DFT results

When monoclinic NaNiO2 (-0.75% equibiaxial strain in (001)) is calculated with DFT (r2SCAN) (remark: doubtful: the gap is so narrow that the bands may be crossed or inverted), the theoretical energy band gap is 0.1 eV.
When NdZnIn3 (I4mm) is calculated with hybrid DFT (HSE06), the D(E) averaged from about 0.2 eV below to about 0.2 eV above E_F is 0.351 states/eV per atom, the near-E_F spin polarization is 47.62 % and the highest spin moment of any atom is 3.155 μB.
When ilmenite-type ZnTiO3 is calculated with DFT (LDA), the theoretical energy band gap is 3.0 eV. Experimentally, ZnTiO3 (R-3) has a band gap of 3.1 eV.
We ran SevenNet-0 (machine-learned potential) on Cu2ZnPbSe4 (I-42m) and found that its mean atomic volume is 25 Å^3/atom.
When Na2K2ZnBi2 (R-3m) is calculated with PET-OMat-S (machine-learned potential), the C11 is 19.49 GPa, the C12 is 6.11 GPa, the C13 is 6.12 GPa, the C33 is 26.36 GPa and the C44 is -9.40 GPa.
We ran SOGGA on ordered MoZrS2.5Te1.5 (P3m1) (at the lattice parameters of Mo2W2S5Te3) and found that its net magnetization is 0.0 Bohr magnetons per atom.
We ran SevenNet-l3i5 (machine-learned potential) on ordered Ba0.5Sr0.5TiO3 (Fm-3m) and found that its formation enthalpy is -3.1 eV/atom.
When FeV2InN (P4/mmm) is calculated with PET-OMat-S (machine-learned potential), the lowest q = 0 optical phonon frequency ν_opt (minus sign if imaginary) is 142.2 cm-1.
We ran hybrid DFT (HSE06) on ordered Mg0.5Cd0.5Se (Amm2) (-0.5% equibiaxial strain in (100)) and found that its mean atomic volume is 29 Å^3/atom.
We ran hybrid DFT (HSE06) on ZnYAlSeTe3 (P1) and found that its theoretical lowest direct bandgap is 2.188 eV.
When 1:2 ordered perovskite Ba3MgTa2O9 (P = 6 GPa) is calculated with MS2 (remark: doubtful), the directionally averaged hole effective mass (harmonic mean) is 1.252 mₑ.
We ran DFT (r2SCAN) on BaHOBr (P63mc) and found that its mean atomic volume is 24 Å^3/atom.
When Ir3Si (I4/mcm) (+4.5% equibiaxial strain in (001)) is calculated with MS1, the mean atomic volume is 14 Å^3/atom.
We ran rVV10 on NbCo2 (P63/mmc) and found that its D(E) averaged from about 0.4 eV below to about 0.4 eV above E_F is 1.503 states/eV per atom, its near-E_F spin polarization is -2.71 % and its highest spin moment of any atom is 0.213 μB.
We ran hybrid DFT (HSE06) on Y4CoNi3Sn2 (Cm) and found that its theoretical energy band gap is 0.0 eV.
We ran MS1 on hcp Mn (P63/mmc) (under a pressure of 10 GPa, initially hexagonal close-packed) (remark: doubtful) and found that its mean carrier speed at the Fermi energy is 3.161 10⁵ m/s.
We ran TASK on W2MoSe3STe2 (P1) (ordered P1 structure with 38% unlike-atom pairs) and found that its theoretical energy band gap is 1.3 eV.
We ran rev-vdW-DF2 on CuC2N3 (Cmcm) and found that its onset energy of strong light absorption (abs. coeff. 10/μm) is 2.616 eV, its reflectivity R(λ = 589 nm) is 19.25 %, its refractive index at 589 nm is 2.563, its k at 589 nm is 0.000, its refractive index at 193 nm is 1.504 and its k at 193 nm is 1.271.
We ran HISS on InFeGaF6 (C2) (moments aligned ↑↑↓↓) and found that its theoretical energy band gap is 4.9 eV.
We ran SevenNet-l3i5 (machine-learned potential) on Li3SO4F (P-43m) and found that its lowest q = 0 optical phonon frequency ν_opt (minus sign if imaginary) is -169.3 cm-1.
When ordered Mg0.5Cd0.5InCl3 (R3) is calculated with DFT (LDA), the m_e* is 0.59 mₑ.
We ran GW (G0W0 from HSE06) on YScCu2Te4 (P2/m) and found that its onset energy of strong light absorption (abs. coeff. 10/μm) is 2.023 eV, its reflectivity R(λ = 589 nm) is 38.27 %, its refractive index at 589 nm is 4.126, its k at 589 nm is 0.678, its refractive index at 193 nm is 2.067 and its k at 193 nm is 1.724.
We ran HSE06+D3(BJ) on CoSnBi (R-3m) and found that its mean atomic volume is 20 Å^3/atom.
We ran PET-MAD-S 1.6 (machine-learned potential) on Hf2Ti2NbN5 (R-3m) (+2.4% equibiaxial strain in (0001)) and found that its mean atomic volume is 11 Å^3/atom.